First-principles data

r2SCAN predicts that the cubic TaNbMoMn(110) surface (F$\bar{4}$3m, #216) (6.6 Å thick film) has a N(E) within ~0.2 eV of E$_F$ of 0.797 states/eV per atom, a spin polarisation near the Fermi level of -15.43 % and a highest spin moment of any atom of 3.599 μ_B.
r2SCAN+rVV10 predicts that the monoclinic FeNb$_2$O$_6$(010) surface (C2/m, #12) (7.5 Å thick film) has a surface energy per unit area of 1.06 J/m^2.
r2SCAN gives the orthorhombic Ti$_5$Cr(100) surface (Cmmm, #65) (4.5 Å thick film) a mean nearest-neighbor separation of 2.477 angstrom, a slab thickness d between the centres of the outermost atoms of 2.904 angstrom and a minimum atomic pair distance r$_{min}$ of 2.301 angstrom.
r2SCAN+SOC gives the neutral Ca self-interstitial in trigonal CaPt$_6$B$_2$ (P$\bar{3}$1m, #162) (27-atom host supercell, chemical potentials taken from the elemental phases) (remark: doubtful: it includes the strain energy of another functional's geometry) a formation energy of -2.66 eV.
r2SCAN predicts that a Mo atom occupying a Mn lattice site in orthorhombic MnAu$_2$ (Pnma, #62) (1 in every 8 substituted) has a N(E) within ~0.4 eV of E$_F$ of 0.405 states/eV per atom, a spin polarisation near the Fermi level of 5.86 %, a net μ$_{spin}$ per cell of 1.827 μ_B and a highest spin moment of any atom of 4.169 μ_B.
PET-OMat-S (machine-learned potential) predicts that orthorhombic ZrCuGe (Pnma, #62) has a ΔH$_f$ of -0.58 eV/atom.
PBEsol predicts that cubic BaPtGa (P2$_1$3, #198) has a ΔH$_f$ of -0.79 eV/atom.
HLE17 gives tetragonal La$_2$Rh$_2$Bi (P4/mbm, #127) (remark: doubtful) a N(E) within ~0.2 eV of E$_F$ of 0.746 states/eV per atom.
HSE06 predicts that the wolframite-type ZnMoO$_4$(110) surface (10.8 Å thick film) has a mean nearest-neighbor separation of 1.809 angstrom, a slab thickness d between the centres of the outermost atoms of 11.51 angstrom and a minimum atomic pair distance r$_{min}$ of 1.683 angstrom.
BEEF-vdW gives the (100) surface of LaBiO2Te (I4mm) (6.1 Å film) a VBM depth below vacuum of 4.67 eV.
r2SCAN+D3(BJ) predicts that monoclinic Nb$_2$TiSe$_6$ (C2/m, #12) has a mean atomic volume of 21.8 Å³/atom.
HSE06 predicts that an As atom occupying a S lattice site (site 7 of 10) in triclinic Ta$_3$S$_5$ (P1, #1) (1 in every 20 substituted) has a substitution energy of 2.19 eV.
PET-OMat-S (machine-learned potential) predicts that a neutral Ga vacancy (site 1 of 2) in CaYAu2Ga4 (Amm2) (32-atom cell, from the pure elements) has a formation energy of 1.14 eV.
PBEsol gives cubic Ru$_3$Pt$_5$Al$_8$ (Pm$\bar{3}$m, #221) a mean atomic volume of 13.7 Å³/atom.
r2SCAN+SOC predicts that the hexagonal VRu$_3$(10$\bar{1}$0) surface (P6$_3$/mmc, #194) (14.0 Å thick film) has a workfunction of 4.66 eV.
HSE06 gives a thin film exposing the (110) face of MgYPdAu (~12 Å thick, outermost Au replaced by Ag) a N(E) within ~0.2 eV of E$_F$ of 0.539 states/eV per atom.